## CdTl2Se4 (I-4)
r²SCAN + spin-orbit coupling results
VB split-off energy: 0.35 eV
spin-orbit-induced spin splitting in the valence band: 0.00 meV
valence-band spin-splitting coefficient α: 0.36 eV Å
conduction band spin-splitting energy: 0.00 meV
spin-splitting coefficient αCB: 0.37 eV Å

## Cd2K2Te2S (C2/m)
r²SCAN + spin-orbit coupling results
VB split-off energy: 0.55 eV
spin-orbit-induced spin splitting in the valence band: 0.00 meV
valence-band spin-splitting coefficient α: 0.00 eV Å
conduction band spin-splitting energy: 0.00 meV
spin-splitting coefficient αCB: 0.00 eV Å

## SiF4 (I-43m)
r²SCAN + spin-orbit coupling results
VB split-off energy: 0.033 eV
spin-orbit-induced spin splitting in the valence band: 0.00 meV
conduction band spin-splitting energy: 0.00 meV

## LaLi3Sb2 (P-3m1)
r²SCAN + spin-orbit coupling results
VB split-off energy: 0.59 eV
spin-orbit-induced spin splitting in the valence band: 0.00 meV
valence-band spin-splitting coefficient α: 0.00 eV Å
conduction band spin-splitting energy: 0.00 meV
spin-splitting coefficient αCB: 0.00 eV Å

## La3NaSiS7 (P63)
r²SCAN + spin-orbit coupling results
VB split-off energy: 0.14 eV
spin-orbit-induced spin splitting in the valence band: 0.00 meV
valence-band spin-splitting coefficient α: 0.07 eV Å
conduction band spin-splitting energy: 0.00 meV

## Zn3MgCsP3 (Pmm2)
r²SCAN + spin-orbit coupling results
VB split-off energy: 0.057 eV
spin-orbit-induced spin splitting in the valence band: 4 meV
valence-band spin-splitting coefficient α: 0.22 eV Å
conduction band spin-splitting energy: 0.00 meV

## Rb2CePd3F12 (R-3m)
r²SCAN + spin-orbit coupling results
VB split-off energy: 0.28 eV
spin-orbit-induced spin splitting in the valence band: 0.00 meV
valence-band spin-splitting coefficient α: 0.00 eV Å
conduction band spin-splitting energy: 0.00 meV
spin-splitting coefficient αCB: 0.00 eV Å